At the r2SCAN+rVV10 level, the reaction Zr-O + NH3 → Zr-NH2 + H-O of one molecule with one Zr-O bond in a-ZrO₂ (single typical site: bond length 2.02 Å, Zr under attack with 7 O neighbors, departing O with 3 Zr neighbors and angles to the bond of 107° and 145°) (remark: barely checked against measurements; a learned potential made the glass; other bonds change too; probably about 0.2 eV too low, to judge by coupled cluster on molecules; the search is unsure in glasses with a metal; includes the molecule's move from another atom, where it may react more easily; the attacked bond doesn't fully break) shows a reaction barrier measured from the molecule's most stable state beside the bond of 1.01 eV. According to HSE06-D3(BJ)//r2SCAN+rVV10, the etch step (*O)3Hf(OH) + HF(g) → (*O)3HfF + H2O(g) (HF replacing OH; Hf in place of the reacting Si atom) on low-cristobalite SiO₂(101) carrying 4.9 single silanol (≡Si–OH) sites per nm² (supercell cross-section 1.63 nm²) (remark: r2SCAN+rVV10 missed its lab check on barriers; a barrierless path may exist; a higher saddle may lie on the way; the saddle covers only a later part of the step) has an activation energy relative to the start of the reaction path of 0.38 eV, a TS energy relative to isolated reactants of -1.11 eV and an overall energy barrier (largest increase from any state to a subsequent one, including desorption) of 1.01 eV. At the rev-vdW-DF2//r2SCAN+rVV10 level, the reaction C2H4(g) → C2H4* (addition to dangling bonds; one C atom bonds to the bare site) at a bare C atom at a step's edge on otherwise H-terminated 4H-SiC(0001) with bilayer steps (with an H-terminated C neighbour, 2.62 nm² supercell) (remark: r2SCAN+rVV10 missed its lab check on barriers) shows a surface reaction barrier from the adsorbed reactant, E_act of 0.33 eV, an ETS relative to separated reactants of 0.09 eV, an activation energy of the reverse reaction of 0.50 eV and an overall energy barrier (largest rise from any state to a later one) of 0.33 eV. At the r2SCAN on r2SCAN+rVV10 geometries level, the reaction Si-O + H2O → Si-OH + H-O of one molecule with one Si-O bond in a-Na₂Si₂O₅ (at the bond with the most stable TS found) (remark: barely checked against measurements; a learned potential made the glass; probably about 0.2 eV too low, to judge by coupled cluster on molecules; the search is unsure in glasses with a metal; the attacked bond doesn't fully break; includes the molecule's move from another atom, where it may react more easily) shows a reaction barrier measured from the molecule's most stable state beside the bond of 0.71 eV. According to rev-vdW-DF2//r2SCAN+rVV10, the reaction O-[C3H9Si]* + Ru(EtCp)2 → O-Ru(EtCp)* + [C3H9Si]EtCp (Ru(EtCp)2 = bis(ethylcyclopentadienyl)ruthenium) at a full inhibitor layer of (dimethylamino)trimethylsilane (bound by SiMe3(NMe2) + H* → SiC3H9* + C2H7N; 3.4 per nm²) on (2×1)-reconstructed Si(100) with each dimer capped by one OH and one H (OH groups all on the same side of the row) (simulation cell cross-section 1.18 nm²) (remark: not checked against measurements; crowded by its periodic images; from a constrained structure, not a true saddle) has an ETS − EIS, with the adsorbed state as initial state (IS) of 6.64 eV. According to HSE06-D3(BJ)//r2SCAN+rVV10 with a ωB97M-V cluster correction, the reaction SiH2Cl2(g) → SiH2Cl* + Cl* (dissociative adsorption) at the two atoms of one dimer (bare Si and bare Si) on otherwise hydrogen-terminated silicon (001)-(2×1) with one germanium atom in the nearest equivalent top site not bonded to the reaction site (periodic surface cell, 2.36 nm²) (remark: r2SCAN+rVV10 missed its lab check on barriers) has a surface reaction barrier from the adsorbed reactant, E_act of 0.10 eV, an ETS relative to separated reactants of -0.43 eV, an activation energy of the reverse reaction of 1.98 eV and an overall energy barrier (largest rise from any state to a later one) of 0.10 eV. According to rev-vdW-DF2//r2SCAN+rVV10, the reaction SiH2* → SiH* + H* (decomposition of an adsorbed fragment; the group's H moves to a surface Ge atom that is bonded to its site) bridging neighbouring atoms of two dimers in one row (Ge and Ge) on otherwise clean 2×1-reconstructed Ge(001) under an in-plane strain of −1.5% (periodic surface cell, 2.48 nm²) (remark: r2SCAN+rVV10 missed its lab check on barriers) has a ΔE‡ of 1.09 eV and an activation energy of the reverse reaction of 0.62 eV. At the r2SCAN+rVV10 level, the reaction RuCpEt(CO)2 → Ru(C5H5)(CO)2* + Et* (RuCpEt(CO)2 = dicarbonyl(cyclopentadienyl)(ethyl)ruthenium) on OH-terminated amorphous HfO₂ (6.7 OH nm⁻²) (simulation cell cross-section 1.19 nm²) (remark: this method missed its lab check on barriers; a lower path may exist; a structure isn't fully relaxed; one patch of a glass that a learned potential made; the saddle may be that of another motion) shows an ETS − EIS, with the adsorbed state as initial state (IS) of 2.53 eV and an ETS relative to the separated reactants of 1.48 eV. At the rev-vdW-DF2 on r2SCAN+rVV10 geometries level, the reaction Al-O + CH3OH → Al-OCH3 + H-O of one molecule with one Al-O bond in a-Al₂O₃ (at the bond with the most stable TS found) (remark: barely checked against measurements; a learned potential made the glass; probably about 0.2 eV too low, to judge by coupled cluster on molecules; the search is unsure in glasses with a metal; the molecule may have easier ways to react; the attacked bond doesn't fully break; a higher saddle may lie on the way) shows a reaction barrier measured from the molecule's most stable state beside the bond of 0.03 eV. According to RPBE//r2SCAN+rVV10, the reaction O-H* + MgCp2 → O-Mg(C5H5)* + CpH (first ligand exchange) on hydroxylated MgO(111) whose bridging OH density is 13.1 nm⁻² (periodic surface cell, 0.91 nm²) (remark: r2SCAN+rVV10 missed its lab check on barriers; a higher saddle may lie on the way; crowded by its periodic images) has a surface reaction barrier from the adsorbed reactant, E_act of 0.77 eV, an ETS relative to separated reactants of 1.00 eV, a backward barrier from the adsorbed products of 1.12 eV and an overall energy barrier including desorption (largest rise from any state to a later one) of 1.00 eV. At the rev-vdW-DF2//r2SCAN+rVV10 level, the reaction C4H12NOSi* + H2O → C4H13NOSi + OH* at a full inhibitor layer of bis(dimethylamino)dimethylsilane (bound by SiMe2(NMe2)2 + H* → SiC4H12N* + C2H7N; 1.4 per nm²) on Cu₂O(100) slab with 5.6 bridge-bonded OH per nm² (native Cu oxide model) (simulation cell cross-section 1.43 nm²) (remark: r2SCAN+rVV10 missed its lab check on layers' densities and losses; the saddle may be that of another motion) shows an ETS − EIS, with the adsorbed state as initial state (IS) of 1.41 eV and an ETS relative to the separated reactants of 0.86 eV. According to rev-vdW-DF2 on r2SCAN+rVV10 geometries, the reaction Si-O + H2O → Si-OH + H-O of one molecule with one Si-O bond in amorphous La2Si2O7 (at one 1.62 Å bond picked for a low product, with the attacked Si bonded to 4 O, and the leaving O to 1 Si and 2 La at angles of 100° and 145° to the bond) (remark: barely checked against measurements; a learned potential made the glass; other bonds change too; probably about 0.2 eV too low, to judge by coupled cluster on molecules; the search is unsure in glasses with a metal; includes the molecule's move from another atom, where it may react more easily; a higher saddle may lie on the way) has a reaction barrier measured from the molecule's most stable state beside the bond of 1.12 eV.